First-principles data

Compound & Symmetry & Case & Theory & Remark & Result \\
\hline
Ga$_{2}$Ti$_{5}$ZrC$_{2}$ & Amm2 & - & DFT-r2SCAN & - & calculated density 5.595 g/cm3; average distance from each atom to its closest neighbor 2.258 angstrom; a 8.635 angstrom; b-axis length 3.171 angstrom; lattice parameter c 10.71 angstrom; mean bond length at the Ti site for 2-fold coordination 2.122 angstrom \\
W$_{2}$BiAgO$_{8}$ & I-4 & H$_\text{i}^{0}$ center, calculated in a cell of 24 atoms & DD-RSH-CAM & doubtful & calculated largest eigenvalue gap in the neighborhood of the Fermi level 2.559 eV \\
BiYO$_{4}$ & C2/c & - & DFT-HSE06 & - & a 7.224 angstrom; b-axis length 11.12 angstrom; lattice parameter c 5.214 angstrom; calculated density 7.665 g/cm3; average distance from each atom to its closest neighbor 2.065 angstrom; cell angle beta (conventional cell) 131.5 degrees \\
CoLaN$_{3}$(100) slab & P-1 & film thickness 8.1 Å & DFT-HSE06 & - & surface energy σ 0.58 J/m² \\
Pt$_{2}$Ti$_{2}$Se$_{5}$Te$_{3}$ & P3m1 & Sb$_\text{Te}$ center (site 2 of 3), 1/9 substitution & MACE-MPA-0 (machine-learned potential) & doubtful: it includes the strain energy of another functional's geometry & substitutional energy 0.15 eV \\
L10 IrTa & - & Ta$_\text{Ir}^{0}$ center, 32-atom host supercell, Ta-rich regime & DFT-PBEsol & - & E$_{form}$ 0.58 eV \\
Ti$_{2}$MgCaO$_{6}$ & R3 & Ag$_\text{Mg}$ center, 1/4 substitution & DFT (LDA) & - & calculated largest eigenvalue gap in the neighborhood of the Fermi level 2.636 eV; calculated electronic gap between occupied and empty levels 0.000 eV \\
La2BiO2 & I4/mmm & B substituting for O, 1 in 10 & DFT-r2SCAN & - & substitutional energy 8.35 eV \\
Ga$_{3}$Ni$_{2}$Mn & P4/mmm & - & DFT-r2SCAN & - & V/N 12.6 Å3/atom \\
CuCsBr$_{3}$ & I4/mmm & - & DFT-PBEsol & without LO-TO splitting & highest-frequency Γ mode without LO–TO splitting 288 cm-1 \\
Mg3RhCu2In3 & P-62m & - & MACE-MPA-0 (machine-learned potential) & without LO-TO splitting & highest-frequency Γ mode without LO–TO splitting 256 cm-1 \\
Pd$_{4}$Te(110) slab & P-42$_{1}$c & film thickness 15.2 Å & optB88-vdW & doubtful: it includes the strain energy of another functional's geometry & surface energy σ 0.53 J/m² \\
MgVO3 & Cmcm & Ga substituting for Mg, 1 in 6 & mBEEF & - & calculated largest eigenvalue gap in the neighborhood of the Fermi level 1.613 eV; calculated electronic gap between occupied and empty levels 0.049 eV \\
CuO & P4$_{2}$/mmc & Ge$_\text{O}$ center, 1/16 substitution & DFT-PBEsol & - & N(E) within ~0.4 eV of E$_{F}$ 0.511 states/eV per atom \\
SiO$_{2}$ & P1 & C$_\text{O}$ center (site 3 of 8), 1/32 substitution & MACE-MPA-0 (machine-learned potential) & - & substitutional energy 7.72 eV \\
SnFe$_{5}$ & C2/m & - & PET-OMat-S (machine-learned potential) & - & bulk modulus B 132 GPa \\
Rh$_{4}$Zr$_{3}$Mg & R-3m & Mg$_\text{Rh}^{0}$ center (14-fold site), 32 atoms per supercell, pure elements as reference & r2SCAN+SOC & doubtful: it includes the strain energy of another functional's geometry & E$_{form}$ 1.72 eV \\
PdPtSe$_{4}$ & C2/m & - & OFR2 & - & N(E) within ~0.4 eV of E$_{F}$ 0.223 states/eV per atom \\
ordered Hf$_{0.5}$Ti$_{0.5}$Ni & - & (11-20)-oriented film, thickness: approx. 8 Å, indexing: ordered cell, substitution: Co for outermost Ni & DFT-HSE06 & - & vacuum work function 4.01 eV \\
AlFe$_{4}$Hf & F-43m & v$_\text{Fe}^{0}$ center, calculated in a cell of 24 atoms & SCAN+rVV10 & - & N(E) within ~0.4 eV of E$_{F}$ 0.750 states/eV per atom; DOS spin polarization near E$_{F}$ -23.71 %; cell spin magnetic moment 27.88 μB; maximum site-projected spin moment 2.218 μB \\
AlGaHgS$_{3}$Se & P1 & In$_\text{Hg}$ center, 1/5 substitution & r2SCAN+rVV10 & - & calculated largest eigenvalue gap in the neighborhood of the Fermi level 1.818 eV; calculated electronic gap between occupied and empty levels 0.000 eV \\
SrGe$_{2}$O$_{5}$ & P-1 & v$_\text{Ge}^{0}$ center (site 3 of 3), 48 atoms per supercell, pure elements as reference & DFT-PBEsol & - & E$_{form}$ 8.86 eV \\
HfTi2Si2 & P4/mbm & (101) surface, 7.5 Å film & PET-OMat-S (machine-learned potential) & - & surface energy σ 2.27 J/m² \\
Rh$_{6}$SrGeAs$_{3}$ & P-6m2 & v$_\text{Rh}^{0}$ center (12-fold site), 33 atoms per supercell, pure elements as reference & DFT-r2SCAN & - & E$_{form}$ 1.10 eV \\